First-principles data

tetragonal ordered Ag2Te0.5Se2.5(110) (I4/m), slab thickness = 12.3 Å
functional: r²SCAN
mean distance to the closest neighbouring atom: 2.685 angstrom
film thickness measured between the outermost atomic centers: 10.98 angstrom
shortest nearest-neighbor distance: 2.609 angstrom

cubic FeRhCoGa(110) (F-43m), slab thickness = 4.1 Å
functional: r²SCAN
E_vac − E_F: 4.6 eV